| Formula | System | Method | Remark | Result |
|---|---|---|---|---|
| clean (100) surface of silicon with p(2×2) ordering of buckled dimers | Si atom (bonded to O and 3 C) of intact adsorbed SiMe3(OH), areal coverage of 0.85 per square nanometer | HSE06 ΔSCF on r2SCAN+rVV10 geometries | its lab check passed, but had no case like this; at best metastable, as a reacted form is lower | core-level Si 2p3/2 binding energy (from the vacuum level of the adsorbate-free surface, calibrated to one measured line) 107.10 eV; core-level Si 2p3/2 binding-energy shift (relative to the substrate's own line) 2.81 eV |
| pristine CoSi$_2$(111) terminated by a complete Si–Co–Si triple layer | surface Si atom (bonded to 3 Co and 3 Si, and to N of the adsorbate; 0.1 Å below the adsorbate-free surface's top heavy atom) beside intact adsorbed aniline, areal coverage of 0.91 per square nanometer | r2SCAN ΔSCF on r2SCAN+rVV10 geometries | its lab check passed, but had no case like this | core-level Si 2p3/2 binding energy (from the Fermi level, calibrated to one measured line) 99.49 eV; core-level Si 2p3/2 binding-energy shift (relative to the substrate's own line) 0.10 eV; initial-state part of the Si 2p3/2 shift (relative to the substrate's own line) 0.15 eV; final-state (screening) part of the Si 2p3/2 shift (relative to the substrate's own line) -0.05 eV |
| a-Si$_3$N$_4$ with 4.3 NH$_2$/nm² and 4.3 NH/nm² | surface Si atom (bonded to 4 N; 2.6 Å below the surface's top heavy atom; one of 12 alike) | PBEsol ΔSCF on r2SCAN+rVV10 geometries | its lab check passed, but had no case like this; one small patch, and a learned potential made the glass; the surface is metastable, as it has a lower form | core-level Si 2p3/2 binding energy (from the vacuum level, calibrated to one measured line) 105.26 eV; core-level Si 2p3/2 binding-energy shift (relative to the substrate's own line) 0.15 eV |
| pristine (010) facet of Pnma NiSi (smallest lattice constant b) | surface Si atom (bonded to 4 Ni and Si, and to O of the adsorbate; 0.1 Å above the adsorbate-free surface's top heavy atom) beside intact adsorbed CF3COOH, areal coverage of 0.89 per square nanometer | RPBE ΔSCF on r2SCAN+rVV10 geometries | its lab check passed, but had no case like this; the thin slab distorts; the surface is metastable, as it has a lower form; at best metastable, as a reacted form is lower | core-level Si 2p3/2 binding energy (from the Fermi level, calibrated to one measured line) 99.99 eV; core-level Si 2p3/2 binding-energy shift (relative to the substrate's own line) 0.32 eV |
| amorphous SiO$_2$ after drying, with 1.4 free OH/nm² and exposed, strained Si centers | surface Si atom (bonded to 3 O, and to Cl of the adsorbate; 1.5 Å below the adsorbate-free surface's top heavy atom) beside reacted HfCl4 (split into Cl3Hf (on O) and Cl (on Si)), areal coverage of 0.69 per square nanometer | r2SCAN ΔSCF on r2SCAN+rVV10 geometries | its lab check passed, but had no case like this; one small patch, and a learned potential made the glass; the surface is metastable, as it has a lower form; other products may be lower | core-level Si 2p3/2 binding energy (from the vacuum level of the adsorbate-free surface, calibrated to one measured line) 109.17 eV; core-level Si 2p3/2 binding-energy shift (relative to the substrate's own line) 0.36 eV; initial-state part of the Si 2p3/2 shift (relative to the substrate's own line) 0.48 eV; final-state (screening) part of the Si 2p3/2 shift (relative to the substrate's own line) -0.12 eV |
| clean Mo(110) surface | Si atom (in C5H13O2Si; bonded to 2 O and C, and to 2 Mo of the surface) of reacted Si(nPr)(OMe)3 (split into C5H13O2Si (on Mo) and CH3O (on Mo)), areal coverage of 0.65 per square nanometer | PBEsol ΔSCF on r2SCAN+rVV10 geometries | its lab check passed, but had no case like this; other products may be lower | core-level Si 2p3/2 binding energy (from the Fermi level, calibrated to one measured line) 100.85 eV |
| clean C54-TiSi$_2$(001) slab | surface Si atom (bonded to Si and 2 Ti, and to F and Mo of the adsorbate; 0.6 Å above the adsorbate-free surface's top heavy atom) beside intact adsorbed MoF6, areal coverage of 0.64 per square nanometer | RPBE ΔSCF on r2SCAN+rVV10 geometries | its lab check passed, but had no case like this; the thin slab distorts; the surface is metastable, as it has a lower form; partly dissociated, with a bond stretched by over 18%; at best metastable, as a reacted form is lower; a bond of the surface opens | core-level Si 2p3/2 binding energy (from the Fermi level, calibrated to one measured line) 99.92 eV; core-level Si 2p3/2 binding-energy shift (relative to the substrate's own line) 0.84 eV |
| clean Rh(111) surface | Si atom (bonded to 3 Cl and Si; one of 2 alike) of intact adsorbed Si2Cl6, areal coverage of 1.01 per square nanometer | PBEsol ΔSCF on r2SCAN+rVV10 geometries | its lab check passed, but had no case like this; at best metastable, as a reacted form is lower | core-level Si 2p3/2 binding energy (from the Fermi level, calibrated to one measured line) 102.21 eV |